{"formula": "chalcopyrite BeGeAs2", "case": "temperature: 300, grain: 20", "xc": "r2SCAN+rVV10", "lattice thermal conductivity in its best direction at 300 K by the Boltzmann equation in r2SCAN [W/(m K)]": 47.55, "mean lattice thermal conductivity with one isotope of each element at 300 K by the Boltzmann equation in r2SCAN [W/(m K)]": 49.63, "share of the heat-carrying phonons' scattering that is by four-phonon collisions at 300 K by the Boltzmann equation in r2SCAN [%]": 6.2, "free path beyond which half of the heat is carried at 300 K by the Boltzmann equation in r2SCAN [nm]": 378.6, "lattice thermal conductivity along a at 300 K by the Boltzmann equation in r2SCAN [W/(m K)]": 47.55, "lattice thermal conductivity along b at 300 K by the Boltzmann equation in r2SCAN [W/(m K)]": 47.55}
{"formula": "CuGaAl", "sg": "F-43m", "case": "start: r²SCAN", "xc": "G0W0@r2SCAN", "quasiparticle weight Z at the Fermi level by G0W0 from r2SCAN": 0.75, "narrowing of the bands at the Fermi level by G0W0 from r2SCAN [%]": -1, "occupied bandwidth by G0W0 from r2SCAN [eV]": 11.17}
{"formula": "HgS2", "sg": "C2/c", "xc": "HSE", "theoretical least direct gap [eV]": 2.09}
{"formula": "ReAl2Sn", "sg": "P2_1/c", "xc": "r²SCAN", "shear modulus [GPa]": 71, "Young's modulus [GPa]": 177}